Crystal & System & Theory & Remark & Result \\
\hline
In-Ga-Zn oxide (amorphous, 10:1:1 metal atomic ratio) & O atom (bonded to 3 In and 1 Ga at 1.87 to 2.49 Å), quenched structure 4, no defects & LAK on r2SCAN geometries & such values missed their lab check; a learned potential made the glass & ¹⁷O quadrupole coupling constant (C_Q) 2.80 MHz \\
a-InGaZnO$_{4}$ & O atom (bonded to 3 In and 1 Ga; 3.62 Å from the defect) at an O vacancy holding one H (charge +1; as H on metal; the missing O was bonded to 1 In, 1 Ga and 2 Zn; nearest metals Ga at 2.0 Å, Zn at 2.2 Å, Zn at 2.4 Å, In at 3.0 Å and Ga at 3.1 Å) & HSE06 on r2SCAN geometries & such values missed their lab check; a learned potential made the glass & ¹⁷O quadrupole coupling constant (C_Q) -2.56 MHz \\
In-Ga-Zn oxide (amorphous, 2:1:1 metal atomic ratio) & O atom (bonded to 2 In, 1 Ga and 1 Zn at 1.91 to 2.20 Å), quenched structure 1, no defects & r²SCAN & such values missed their lab check; a learned potential made the glass; the sign means little, as η is near 1 & ¹⁷O quadrupole coupling constant (C_Q) 1.17 MHz; EFG tensor asymmetry 0.96 \\
In-Ga-Zn oxide (amorphous, 1:2:1 metal atomic ratio) & O atom (bonded to 1 In and 2 Ga; 2.73 Å from the defect) at an O vacancy holding one H (charge +1; as H on metal; the missing O was bonded to 1 In and 2 Ga; nearest metals Ga at 1.8 Å, In at 1.9 Å, Ga at 2.2 Å, Ga at 3.6 Å and Ga at 3.7 Å) & r²SCAN & such values missed their lab check; a learned potential made the glass; includes a lasting rearrangement of the glass & ¹⁷O quadrupole coupling constant (C_Q) 4.93 MHz; EFG tensor asymmetry 0.37 \\
non-crystalline In-Ga oxide of metal composition In:Ga = 1:1 & O atom (bonded to 3 Ga; 2.64 Å from the defect) at an O vacancy (charge +2; the missing O was bonded to 1 In and 2 Ga; nearest metals Ga at 1.8 Å, In at 2.3 Å, Ga at 2.7 Å, Ga at 2.8 Å and In at 3.2 Å) & HSE06 on r2SCAN geometries & such values missed their lab check; a learned potential made the glass; includes a lasting rearrangement of the glass & ¹⁷O quadrupole coupling constant (C_Q) 5.82 MHz \\
non-crystalline In-Zn oxide of metal composition In:Zn = 1:5 & O atom (bonded to 4 Zn; 3.94 Å from the defect) at an O vacancy (charge +2; the missing O was bonded to 4 Zn; nearest metals Zn at 1.7 Å, Zn at 2.1 Å, Zn at 2.9 Å, Zn at 2.9 Å and Zn at 3.0 Å) & r²SCAN & such values missed their lab check; a learned potential made the glass & ¹⁷O quadrupole coupling constant (C_Q) -2.01 MHz; EFG tensor asymmetry 0.82 \\
amorphous Ga2O3 & O atom (bonded to 3 Ga at 1.83 to 1.96 Å), defect-free, quenched sample 1 & LAK on r2SCAN geometries & such values missed their lab check; a learned potential made the glass & ¹⁷O quadrupole coupling constant (C_Q) 5.38 MHz \\
amorphous In-Ga oxide (In:Ga = 3:1) & O atom (bonded to 3 In and 1 Ga; 2.81 Å from the defect) at interstitial H (charge -1; as H on metal; nearest metals In at 1.9 Å, In at 2.0 Å, Ga at 3.0 Å, In at 3.1 Å and In at 3.4 Å) & r²SCAN & such values missed their lab check; a learned potential made the glass; usually not the lowest form at this charge; includes a lasting rearrangement of the glass & ¹⁷O quadrupole coupling constant (C_Q) -3.58 MHz; EFG tensor asymmetry 0.18 \\
amorphous In-Ga-Zn oxide (In:Ga:Zn = 5:1:6) & O atom (bonded to 1 In and 2 Zn at 2.00 to 2.05 Å), defect-free, quenched sample 4 & r²SCAN & such values missed their lab check; a learned potential made the glass & ¹⁷O quadrupole coupling constant (C_Q) -4.01 MHz; EFG tensor asymmetry 0.51 \\
In-Ga-Zn oxide (amorphous, 1:1:2 metal atomic ratio) & O atom (bonded to 2 In and 2 Zn; 3.44 Å from the defect) at interstitial H (charge +1; as a hydroxyl; nearest metals Zn at 2.5 Å, Zn at 2.6 Å, Zn at 2.6 Å, Zn at 2.9 Å and Zn at 3.0 Å) & HSE06 on r2SCAN geometries & such values missed their lab check; a learned potential made the glass; includes a lasting rearrangement of the glass & ¹⁷O quadrupole coupling constant (C_Q) -3.00 MHz \\
non-crystalline In-Zn oxide of metal composition In:Zn = 5:1 & O atom (of a hydroxyl; neighbours In at 2.19 Å (which has 6 O), Zn at 2.24 Å (4 O), In at 2.27 Å (6 O); H at 0.991 Å; 0.99 Å from the defect) at interstitial H (charge -1; as a hydroxyl; nearest metals Zn at 2.1 Å, In at 2.5 Å, In at 2.5 Å, In at 2.6 Å and In at 3.2 Å) & HSE06 on r2SCAN geometries & such values missed their lab check; a learned potential made the glass; it may ionize in a larger cell; metals trap two of the electrons, and in HSE06 such forms are almost never as stable as charge +1 & ¹⁷O quadrupole coupling constant (C_Q) -4.69 MHz; EFG tensor asymmetry 0.68 \\
In-Ga-Zn oxide (amorphous, 2:2:1 metal atomic ratio) & O atom (bonded to 2 In, 1 Ga and 1 Zn at 1.84 to 2.34 Å), quenched structure 1, no defects & r²SCAN & such values missed their lab check; a learned potential made the glass & ¹⁷O quadrupole coupling constant (C_Q) 3.39 MHz; EFG tensor asymmetry 0.67 \\
In-Ga-Zn oxide (amorphous, 4:1:1 metal atomic ratio) & O atom (bonded to 2 In and 1 Zn at 1.92 to 2.06 Å), quenched structure 2, no defects & HSE06 on r2SCAN geometries & such values missed their lab check; a learned potential made the glass & ¹⁷O quadrupole coupling constant (C_Q) 4.80 MHz \\
In-Ga-Zn oxide (amorphous, 3:1:1 metal atomic ratio) & O atom (bonded to 1 In, 2 Ga and 1 Zn at 1.92 to 2.28 Å), quenched structure 2, no defects & HSE06 on r2SCAN geometries & such values missed their lab check; a learned potential made the glass & ¹⁷O quadrupole coupling constant (C_Q) -2.32 MHz \\
amorphous In-Ga-Zn oxide (In:Ga:Zn = 3:2:1) & O atom (bonded to 2 In and 1 Ga; 3.32 Å from the defect) at an O vacancy holding one H (charge +1; as H on metal; the missing O was bonded to 3 In and 1 Ga; nearest metals Ga at 2.1 Å, In at 2.2 Å, In at 2.3 Å, In at 2.6 Å and Zn at 3.6 Å) & LAK on r2SCAN geometries & such values missed their lab check; a learned potential made the glass & ¹⁷O quadrupole coupling constant (C_Q) 5.21 MHz \\
In-Ga-Zn oxide (amorphous, 1:3:2 metal atomic ratio) & O atom (bonded to 3 Ga and 1 Zn; 2.87 Å from the defect) at an O vacancy (charge 0; the missing O was bonded to 1 In, 1 Ga and 1 Zn; nearest metals Ga at 1.4 Å, Zn at 1.6 Å, In at 2.4 Å, Ga at 3.1 Å and In at 3.4 Å) & HSE06 on r2SCAN geometries & such values missed their lab check; a learned potential made the glass & ¹⁷O quadrupole coupling constant (C_Q) 3.85 MHz \\
In-Ga-Zn oxide (amorphous, 1:1:4 metal atomic ratio) & O atom (bonded to 1 In and 3 Zn at 1.95 to 2.26 Å), quenched structure 4, no defects & HSE06 on r2SCAN geometries & such values missed their lab check; a learned potential made the glass & ¹⁷O quadrupole coupling constant (C_Q) -2.26 MHz \\
In-Ga-Zn oxide (amorphous, 1:4:1 metal atomic ratio) & O atom (bonded to 1 In and 2 Ga; 3.87 Å from the defect) at interstitial H (charge +1; as a hydroxyl; nearest metals Ga at 2.5 Å, Ga at 2.5 Å, Ga at 2.7 Å, Ga at 2.7 Å and Ga at 2.8 Å) & LAK on r2SCAN geometries & such values missed their lab check; a learned potential made the glass & ¹⁷O quadrupole coupling constant (C_Q) 4.71 MHz \\
In-Ga-Zn oxide (amorphous, 4:2:3 metal atomic ratio) & O atom (bonded to 2 In and 2 Zn at 1.96 to 2.12 Å), quenched structure 4, no defects & r²SCAN & such values missed their lab check; a learned potential made the glass & ¹⁷O quadrupole coupling constant (C_Q) -1.61 MHz; EFG tensor asymmetry 0.87 \\